{"formula": "clean (10-10) surface of InN", "case": "reaction In(CH3)3(g) → In(CH3)2* + CH3* (dissociative adsorption; In(CH3)2 goes to the N atom and CH3 to the In atom) at two bonded surface atoms (bare In and bare N), 1.61 nm² supercell", "xc": "r2SCAN+rVV10", "In-N bond length of the newly formed bond in the product [Å]": 2.12, "C-In bond length of the newly formed bond in the product [Å]": 2.18}